According to r²SCAN-D4//ωB97X-D3(BJ), the gas-phase ion-pair formation e⁻ + Ta(NMe2)3 → Ta(NMe2)2⁺ + NMe2⁻ + e⁻ (remark: not checked against measurements; a ground state's spin is unsure) has a thermochemical threshold energy at 0 K of 8.71 eV.

According to r2SCAN, Ir_W in a-W64B20N16 (averaged over sites) (remark: not checked against measurements; a learned potential made the glass) has a substitution energy (against bulk Ir and bulk W) of -0.12 eV.

At the scalar-relativistic r²SCAN level, the zinc–cadmium neutral-atom pair in isolation (lowest state found, impact parameter b = 0, vs. E_cm) (remark: not checked against measurements) shows a distance of closest approach (at 1 eV) of 2.209 Å, a distance of closest approach (at 3 eV) of 1.948 Å, a distance of closest approach (at 10 eV) of 1.651 Å, a distance of closest approach (at 30 eV) of 1.386 Å, a distance of closest approach (at 100 eV) of 1.112 Å and a distance of closest approach (at 300 eV) of 0.866 Å.

At the transition-state theory on optB88-vdW//r²SCAN+rVV10 level, the reaction HfCl4 → HfCl3* + Cl* at a full inhibitor layer of butanethiol (bound by BuSH → C4H9S* + ½ H2; 5.4 per nm²), less one molecule per cell, on clean (111) surface of platinum (1.67 nm² surface unit cell, gas-phase pressure of 10 Pa) (remark: not checked against measurements; from a constrained structure, not a true saddle; the inhibitors move aside, over an unknown barrier; the product can fall back, so it assumes a further step that takes 1 s; the top may be a constrained point on the way into the layer; with estimated vibrations) shows a log10 of the net rate per site in s⁻¹, ignoring competing reactions (150 °C) of -2.9, a log10 of the net rate per site in s⁻¹, ignoring competing reactions (250 °C) of -4.8 and a log10 of the net rate per site in s⁻¹, ignoring competing reactions (350 °C) of -5.9.